Computed values

L21 LuAu2In by PET-OMat-S (machine-learned potential) -> enthalpy of formation -0.68 eV atom⁻¹
TaC (R3m, rhombohedral) by PBEsol -> enthalpy of formation -0.04 eV atom⁻¹; vs observed: TaC (cubic face-centered, Fm-3m): formation enthalpy -34 kcal/mol
NiPt2 (Fm-3m, cubic) by r2SCAN -> enthalpy of formation 0.13 eV atom⁻¹
InSbNAs (P3m1, trigonal) by r2SCAN -> enthalpy of formation 0.28 eV atom⁻¹
MoN (P6_3mc, hexagonal) by PBEsol -> enthalpy of formation -0.29 eV atom⁻¹; vs observed: MoN (phase not stated): formation enthalpy -70 kJ/mol
Pb2SbAuTe5 (P3m1, trigonal) by SevenNet-l3i5 (machine-learned potential) -> enthalpy of formation -0.20 eV atom⁻¹
RuSiS4 (Cmmm, orthorhombic) by LAK (remark: doubtful: it includes the strain energy of another functional's geometry) -> enthalpy of formation -0.29 eV atom⁻¹
MgZn2O3 (P6_3mc, hexagonal) by PBEsol -> enthalpy of formation -1.90 eV atom⁻¹
GaAl2Bi3 (Imm2) by r2SCAN+rVV10 -> enthalpy of formation 0.03 eV atom⁻¹
AuGaCl4 (C2/m, monoclinic) by PBEsol+D3 -> enthalpy of formation -0.93 eV atom⁻¹
ScTaO4 (Cmmm, orthorhombic) by WC -> enthalpy of formation -3.21 eV atom⁻¹
ZrZn3 (Pm-3m, cubic) by PET-OMat-S (machine-learned potential) -> enthalpy of formation -0.26 eV atom⁻¹